First-principles data

Crystal  Symmetry  Case  Theory  Remark  Result
BaB2O4  R3c  -  r2SCAN meta-GGA  -  position of the strongest Raman peak 55 cm⁻¹; % of total integrated Raman intensity in the dominant peak 26; Raman scattering efficiency S of the strongest mode 46 ×10⁻⁹ per cm per sr; total Raman scattering efficiency 180 ×10⁻⁹ per cm per sr; average high-frequency dielectric constant ε∞ 2.69
sarcopside Fe3(PO4)2  #14  -  r2SCAN+U  -  √⟨u²⟩ per Cartesian component for Fe at 298 K 0.082 Å; √⟨u²⟩ per Cartesian component for P at 298 K 0.070 Å; √⟨u²⟩ per Cartesian component for O at 298 K 0.089 Å
Ca(HF2)2  #70  -  r2SCAN meta-GGA  -  average on-site force constant of Ca 144 N/m; average on-site force constant of H 99 N/m; average on-site force constant of F 144 N/m
Ba2ZnSnS5  #36  absolute temperature 600 K  r2SCAN+rVV10  -  lattice thermal conductivity 0.85 W m-1 K-1; kL (no isotope scattering) 0.86 W m-1 K-1; κ_lat (grain size 100 nm) 0.72 W m-1 K-1; phonon thermal diffusivity 0.53 mm²/s; CV 1.61 MJ/(m³ K); heat-capacity-weighted relative anharmonic linewidth (% of phonon frequency) 7.5
CaZnGeO4  #63  -  r2SCAN meta-GGA  -  dNN(Ge–O) 1.75 Å; dNN(Zn–O) 1.94 Å; dNN(Ca–O) 2.33 Å
Ag2GeP2  #122  electron carriers  HSE06+SOC  -  thermopower S with 1e+18 carriers/cm³ at 300 K -320 μV K⁻¹; thermopower S with 1e+19 carriers/cm³ at 300 K -145 μV K⁻¹; thermopower S with 1e+20 carriers/cm³ at 300 K -36 μV K⁻¹
Ca2Mg2CuP3  #194  -  r2SCAN meta-GGA  -  electronic dielectric constant 8.52; lattice contribution to the permittivity ε_latt 6.74; n 2.92; linear birefringence 0.131; sub-bandgap reflectance 0.240; αe 27.6 Å³ per formula unit
Ca(AsF6)2  #122  -  r2SCAN meta-GGA  without LO-TO splitting  top zone-centre optical mode 761 cm⁻¹
rock-salt AgF  -  -  HSE06+SOC  -  undoped Seebeck coefficient α at 900 K (scattering rate ∝ DOS) -670 μV K⁻¹
BaYCuFeO5  #99  -  r2SCAN+U  -  average phonon frequency of the Ba atoms 103 cm⁻¹; average phonon frequency of the Y atoms 173 cm⁻¹; average phonon frequency of the Cu atoms 220 cm⁻¹; average phonon frequency of the Fe atoms 268 cm⁻¹; average phonon frequency of the O atoms 382 cm⁻¹
BN  #216  -  r2SCAN meta-GGA  signs depend on the cell's orientation  piezoelectric constant d14 -2.1 pC/N
Th3As4  I-43d  -  r2SCAN+rVV10  -  √⟨u²⟩ per Cartesian component for Th at 298 K 0.071 Å; √⟨u²⟩ per Cartesian component for As at 298 K 0.076 Å
C3H10CaCl2N2O4  #2  electron carriers  HSE06+SOC  The electrons are so heavy that they may hop rather than move in bands, which the calculation assumes  thermopower S with 1e+18 carriers/cm³ at 900 K -797 μV K⁻¹; thermopower S with 1e+19 carriers/cm³ at 900 K -599 μV K⁻¹; thermopower S with 1e+20 carriers/cm³ at 900 K -400 μV K⁻¹; thermopower S with 1e+21 carriers/cm³ at 900 K -202 μV K⁻¹
SrRuTeO6  #149  absolute temperature 300 K  r2SCAN meta-GGA  -  grain-interior phonon thermal conductivity parallel to a at 100 nm grain size 4.3 W m-1 K-1; lattice thermal conductivity along the b axis within a single 100 nm grain 4.3 W m-1 K-1; phonon thermal conductivity in the c direction inside one 100 nm grain 2.1 W m-1 K-1
ZnAl2SeS3  #1  -  r2SCAN meta-GGA  signs depend on the cell's orientation  SHG coefficient d32 -0.48 pm/V; SHG coefficient d22 -0.31 pm/V; SHG coefficient d16 -0.10 pm/V; SHG coefficient d12 -0.08 pm/V
RbSm3F10  #225  absolute temperature 600 K  r2SCAN meta-GGA  -  percentage ratio of third-order to harmonic forces under classical thermal sampling 27; percentage share of four-phonon interactions in the scattering of heat-conducting phonons 19; coherence contribution to lattice thermal conductivity in percent 32